r²SCAN predicts that Mg2AuAg (P4/mmm) has a resistivity from phonons at 300 K (in the basal plane) of 5.038 μΩ cm, a resistivity from phonons at 300 K (along c) of 5.113 μΩ cm, an electron-phonon coupling constant λ of 0.299 and an electrons' mean free path at 300 K of 19.93 nm.
SevenNet-l3i5 (machine-learned potential) predicts that Ba2IrZnN (P4/mmm) (remark: without LO-TO splitting) has a highest zone-center phonon frequency of 587 cm-1.
r²SCAN gives CaZn4Se4Te (Imm2) (+4.5% shear strain between [100] and [010]) an energy relative to the unstrained cell of 1.952 meV/atom and a shear stress of 0.534 GPa.
DD-PBE0 gives Mg2SSe (P-4m2) (+2.4% uniaxial strain along [001]) a theoretical band gap of 4.3 eV.